DFT results

[r²SCAN] orthorhombic Cu₂Sr₂O₅ [Pbam, #55], under uniaxial strain of -3% in the [001] direction (remark: doubtful): ΔE vs. the undeformed cell = 5.614 meV atom⁻¹
[PET-OMat-S (machine-learned potential)] orthorhombic In₂TeS [Ima2, #46], +2.4% (001) biaxial strain: ΔE vs. the undeformed cell = 4.191 meV atom⁻¹, half-trace of the in-plane stress tensor (compression negative) = 0.886 GPa
[MACE-MPA-0 (machine-learned potential)] monoclinic Al₂NiCo₃ [Cm, #8], -0.8% (100) biaxial strain: ΔE vs. the undeformed cell = 0.261 meV atom⁻¹, half-trace of the in-plane stress tensor (compression negative) = -0.484 GPa
[SevenNet-l3i5 (machine-learned potential)] RuCoAg2Al6 [P3m1], -2.4% biaxial strain in the (10-10) plane: ΔE vs. the undeformed cell = 12.59 meV atom⁻¹, half-trace of the in-plane stress tensor (compression negative) = -5.309 GPa
[GGA-PBEsol] In5GaSb6 [C222], +1% biaxial strain in the (010) plane: ΔE vs. the undeformed cell = 1.077 meV atom⁻¹, half-trace of the in-plane stress tensor (compression negative) = 0.550 GPa
[PET-OMat-S (machine-learned potential)] Ge3SeTe2 [Pmmn], +2.4% uniaxial strain along [100], other dimensions held: ΔE vs. the undeformed cell = 3.519 meV atom⁻¹, stress along the uniaxial loading direction (positive for tension) = 1.792 GPa
[rev-vdW-DF2] monoclinic SnIBr₂ [C2/m, #12], -3% (001) biaxial strain: ΔE vs. the undeformed cell = 5.924 meV atom⁻¹, half-trace of the in-plane stress tensor (compression negative) = -0.782 GPa
[GGA-PBEsol] orthorhombic In₅PAs₄ [Imm2, #44], +2.25% (100) biaxial strain: ΔE vs. the undeformed cell = 8.946 meV atom⁻¹, half-trace of the in-plane stress tensor (compression negative) = 2.458 GPa
[CHGNet 0.3.0 (machine-learned potential)] orthorhombic TlU₂Se₆ [Immm, #71], +1.2% (001) biaxial strain (remark: doubtful: it relaxed to a cell whose proportions differ from the given one's by over 8%): ΔE vs. the undeformed cell = 0.363 meV atom⁻¹, half-trace of the in-plane stress tensor (compression negative) = 0.310 GPa
[GGA-PBEsol] monoclinic yttrium niobate, (010) in-plane biaxial strain of -2.25%, no out-of-plane cell relaxation: ΔE vs. the undeformed cell = 17.30 meV atom⁻¹, half-trace of the in-plane stress tensor (compression negative) = -10.50 GPa
[PET-OMAD-S+D3(BJ) (machine-learned potential)] monoclinic Cd₆S₂SeTe₃ [Cm, #8], -2% (001) biaxial strain: ΔE vs. the undeformed cell = 3.714 meV atom⁻¹, half-trace of the in-plane stress tensor (compression negative) = -1.036 GPa
[MACE-MPA-0 (machine-learned potential)] Ca4ZnO5 [I4], +1.5% biaxial strain in the (001) plane: ΔE vs. the undeformed cell = 3.978 meV atom⁻¹, half-trace of the in-plane stress tensor (compression negative) = 3.050 GPa
[SevenNet-0 (machine-learned potential)] hexagonal Co₇Ti [P6̄m2, #187], +0.75% (0001) biaxial strain: ΔE vs. the undeformed cell = 1.309 meV atom⁻¹, half-trace of the in-plane stress tensor (compression negative) = 2.449 GPa
[MACE-MPA-0 (machine-learned potential)] Al6C3N2 [R-3m], -0.5% uniaxial strain along [1-100]: ΔE vs. the undeformed cell = 0.243 meV atom⁻¹, stress along the uniaxial loading direction (positive for tension) = -1.358 GPa
[PET-MAD-S 1.6 (machine-learned potential)] monoclinic NbTaIn₂O₈ [P2, #3], -2.4% (010) biaxial strain: ΔE vs. the undeformed cell = 12.67 meV atom⁻¹, half-trace of the in-plane stress tensor (compression negative) = -7.084 GPa
[PET-OMAD-S (machine-learned potential)] tetragonal Pb₄MgSSe₄ [I4/m, #87], -0.5% (001) biaxial strain: ΔE vs. the undeformed cell = 0.578 meV atom⁻¹, half-trace of the in-plane stress tensor (compression negative) = -0.714 GPa